Computed values

compound; space group; case; functional; remark; result
clean (110) surface of GaAs; -; "N atom (in C6H18N3Ti; bonded to 2 C and Ti, and to Ga of the surface) of the adsorbed product of the step Ti(NMe2)4 → Ti(NMe2)3* + NMe2*, coverage = 0.74/nm2"; r2SCAN ΔSCF on r2SCAN+rVV10 geometries; "its lab check passed, but had no case like this; the product may have lower forms"; EB(N 1s) (adsorbate-free surface E_vac = 0, calibrated to one experimental line) 403.78 eV
beta-Si3N4; -; pair made of substitutional C on the Si site and substitutional B on the Si site, spin magnetic moments of 1 and 0 μB in charge states -2 and -3, respectively; HISS; the pair isn't bound at some charges; "ΔQ (-2/-3) 3.56 amu^½ Å; largest shift in atomic position between the relaxed -2 and -3 charge states 0.77 angstrom"
HfZrO4; Pc; Sc on Hf's site next to Ta on Hf's site, polar orthorhombic phase, Hf and Zr in alternate (001) planes, charge +1, spin 1/2, about C1 symmetry, nucleus: O with 1 Sc at 2.16 Å, 1 Hf at 2.25 Å and 1 Zr at 2.27 Å, with the most spin; DD-PBE0 on HSE06 geometries; -; "Fermi contact hyperfine coupling a_iso of ¹⁷O -41.8 MHz; ¹⁷O dipolar hyperfine coupling T (A∥ = a_iso + 2T) -117 MHz; quadrupolar coupling constant χ of oxygen-17 -13.4 MHz; spin density integrated over the atom's Voronoi cell 0.782 electrons"
ZB InP; -; pair made of substitutional Cd on the In site and substitutional C on the P site, charge -1, spin 1/2, about C3v symmetry, nucleus: P with 4 In at 2.55 to 2.61 Å, 3.93 Å from the atom with the most spin, mean of 3 alike; DD-PBE0 on HSE06 geometries; -; spin density integrated over the atom's Voronoi cell 0.044 electrons
La/H co-substituted polar orthorhombic ZrO2, La at 3.12% of the cation sublattice and H at 1.56% of the anion sublattice; -; zero external stress, one Zr31LaO63H SQS supercell, one domain, index 1 for the long axis and 3 for the polar axis, pointing along P relative to fluorite; DFT-r2SCAN; not checked against measurements; "d33 -2.0 pm/V; d31 -4.1 pm/V; d32 -2.8 pm/V; d15 -4.0 pm/V; d24 8.1 pm/V; d33,f with in-plane substrate clamping, along c -4.03 pm/V"
amorphous In-Ga-Zn-O (In:Ga:Zn = 4:2:3); -; "O atom (neighbours Ga at 1.89 Å (which has 4 O), Zn at 1.97 Å (4 O), In at 2.13 Å (5 O), In at 2.21 Å (5 O); 2.91 Å from the defect) at an O vacancy (charge +2; the missing O was bonded to 1 In, 1 Ga and 2 Zn; nearest metals Zn at 2.1 Å, In at 2.5 Å, Ga at 2.6 Å, Zn at 2.7 Å and Zn at 3.5 Å), broadening of 1 eV, energy axis shifted so the ZnO peak matches experiment"; r2SCAN with half a core hole; "not checked against measurements; a learned potential made the glass; includes a lasting rearrangement of the glass"; "O K-edge σ_abs at peak 1 of 2 1.34 Mb; O K-edge XAS peak cross-section (peak 2 of 2) 0.90 Mb"
wurtzite GaN; P63mc; As on N's site next to Li on Ga's site, charge -1, spin 1/2, about C3v symmetry, nucleus: Ga with 4 N at 1.90 to 1.97 Å and 1 Li at 2.64 Å, 4.64 Å from the atom with the most spin, mean of 3 alike; DD-PBE0 on HSE06 geometries; the isotropic part lacks core polarization; "⁶⁹Ga isotropic hyperfine coupling 1.20 MHz; b(⁶⁹Ga) (axial hf term, A∥ = a + 2b) 3.30 MHz"
aqueous conversion of [Sc(C2H4NO2)(OH)(H2O)4]⁺ (pentagonal bipyramidal, singlet, ligand bound by 1 amine N and 1 carboxyl O) to [Sc(C2H4NO2)(OH)(H2O)3]⁺ (octahedral, singlet, ligand bound by 1 amine N and 1 carboxyl O); -; "balanced by liquid water; ligand, in any protonation state: glycinate"; PBE0-D3(BJ)/SMD//B3LYP-D4 with no outer waters; not checked against measurements; standard Gibbs free energy change at 25 °C -8.3 kJ mol⁻¹
a shorted capacitor of polar (Pca21) HfO2 (001) between W(110) electrodes; -; 8 cation planes thick, bcc W strained to fit the film, abrupt single-domain model, polarization counted from cubic fluorite, with 1/2 O removed for each outermost cation at its top interface; TASK on r2SCAN+rVV10 geometries; "not checked against measurements; such voltages were far off in lab checks, mostly with the wrong sign"; built-in bias from the top-minus-bottom electron barrier difference at zero electric displacement -0.44 V
hexagonal Ti5Si3; No. 193; substitutional K on the Ti site, lowest-energy inequivalent site; optB86b-vdW on r2SCAN geometries; not checked against measurements; heat of solution of potassium (references: bulk K and bulk Ti) 4.94 eV
reaction Ni(CO)* → Ni* + CO* on Ni-terminated δ-Ni2Si(100) (axes b < a < c) precovered with 15.3 Si per nm²; -; periodic surface cell of 1.05 square nanometres; harmonic transition-state theory on RPBE//rev-vdW-DF2; the barrier may be far too high, as the path may not begin at the reactant's lowest pose; "log10 k_fwd (s⁻¹) at 200 °C 0.1; log10 k_fwd (s⁻¹) at 300 °C 2.2; log10 k_fwd (s⁻¹) at 400 °C 3.6"
monoclinic ZrO2; -; pair made of a vacancy on the O sublattice and substitutional Nb on the Zr site, charge +1, on the O site with 3 Zr at 2.05 to 2.16 Å, atom: O with 1 Nb at 1.90 Å and 2 Zr at 2.15 to 2.28 Å, 1.9 Å from the defect; DFT-r2SCAN; the vacancy's electrons may be shared out unevenly; "ground-state Bader charge of O -1.24 e; defect-induced change in the Bader charge on oxygen 0.06 e"